Simulation summary

Q: What does HISS give for tetragonal CaLa₂SnN (P4/mmm)?
A: The V/N is 25.6 Å^3/atom.